{"compound": "Mg3Zn5Se8", "space_group": "Pm", "method": "DFT-PBEsol", "harmonic mean of the directional hole effective masses [m₀]": 0.375}
{"compound": "orthorhombic WIrCoNi", "space_group": "Pmmm", "method": "SevenNet-l3i5 (machine-learned potential)", "remark": "without LO-TO splitting", "highest optical phonon frequency at Γ [cm-1]": 259}
{"compound": "w-boron nitride", "system": "-0.8% strain applied along the [11-20] axis", "method": "PET-OMAD-S (machine-learned potential)", "E_strain [meV atom⁻¹]": 0.990, "uniaxial stress σ (positive in tension) [GPa]": -6.813}
{"compound": "IrCo3Si4", "space_group": "R3", "system": "-3% biaxial strain in the (0001) plane", "method": "GFN1-xTB (tight binding)", "E_strain [meV atom⁻¹]": 19.55, "average in-plane stress (tensile positive) [GPa]": -8.674}
{"compound": "perovskite potassium nickel trifluoride", "space_group": "Pm-3m", "system": "under biaxial strain of +1.6% in the (001) plane", "method": "DFT-PBE", "remark": "doubtful", "E_strain [meV atom⁻¹]": 2.506, "average in-plane stress (tensile positive) [GPa]": 2.193}
{"compound": "hexagonal RhCo", "space_group": "P-6m2", "system": "under biaxial strain of -2.4% in the (10-10) plane", "method": "vdW-DF", "volume [Å^3/atom]": 13}
{"compound": "monoclinic ordered Mg0.5Cd0.5PbO2", "space_group": "Pm", "system": "shear strain of +3.6% between the [001] and [010] directions", "method": "DFT-PBE", "remark": "without LO-TO splitting", "highest optical phonon frequency at Γ [cm-1]": 559}
{"compound": "B2 CuTi", "space_group": "Pm-3m", "method": "RPBE", "near-Fermi-level density of states (DOS, window half-width ≈ 0.2 eV) [states/eV per atom]": 0.738, "mean magnitude of the group velocity on the Fermi surface [10⁵ m/s]": 3.118, "spin polarization near the Fermi level [%]": -3.99, "maximum spin magnetic moment on a single atom [μB]": 0.744}
{"compound": "tetragonal Sr2AsF", "space_group": "P4/mmm", "system": "-3% biaxial strain parallel to (001), zero out-of-plane strain", "method": "DFT-PBEsol", "average nearest-neighbour interatomic distance [Å]": 2.610, "shortest bond length from As to its first coordination sphere [Å]": 3.168, "longest As–X distance (X = first-shell neighbor) [Å]": 3.168}
{"compound": "Hf3Se5Te", "system": "sheet, -2.4% biaxial strain in its plane", "method": "DFT-PBE", "E_strain [meV atom⁻¹]": 12.03, "avg. in-plane σ2D (tension > 0) [N/m]": -1.872}
{"compound": "trigonal magnesium germanium nitride (MgGeN2)", "space_group": "P3m1", "method": "DFT-PBEsol", "wavenumber of the lowest-lying optical phonon at the Brillouin zone centre (negative if imaginary) [cm-1]": 154.8}
{"compound": "monoclinic HfTaC2", "space_group": "Cm", "system": "under biaxial strain of -1% in the (001) plane", "method": "MACE-MPA-0 (machine-learned potential)", "E_strain [meV atom⁻¹]": 5.464, "average in-plane stress (tensile positive) [GPa]": -7.543}
{"compound": "hexagonal tungsten carbide (WC)", "space_group": "P63mc", "experiment": "WC (P-6m2): formation enthalpy = -40.47 kJ/mol (298.15 K)", "method": "RPBE", "remark": "doubtful: it includes the strain energy of another functional's geometry", "formation enthalpy [eV per atom]": 0.4}
{"compound": "tetragonal ordered CuIn0.5Ga0.5Se2", "space_group": "I-4", "system": "+4.5% strain applied along the [001] axis", "method": "vdW-DF", "E_strain [meV atom⁻¹]": 5.950, "uniaxial stress σ (positive in tension) [GPa]": 1.596}
{"compound": "monoclinic Ga2Al2GeO8", "space_group": "C2/m", "system": "+0.5% strain applied along the [010] axis", "method": "r2SCAN+rVV10", "effective mass of electrons [m₀]": 0.35}
{"compound": "Si2P2O", "space_group": "Cmc21", "system": "+2% biaxial strain in the (001) plane", "method": "PBE+D4", "calculated lowest direct band-gap energy E_dir [eV]": 1.608}